Simulation summary

* AlZnPdRh (P4mm, #99): PET-MAD-S 1.6 (machine-learned potential) elastic stiffness coefficient c44 97.02 GPa, Poisson's ratio from the Hill-averaged bulk and shear moduli 0.298, longitudinal wave velocity of the polycrystalline aggregate 5.229 km/s, transverse elastic wave velocity in the polycrystal 2.804 km/s, elastic-constant Debye temperature T_D 390.0 K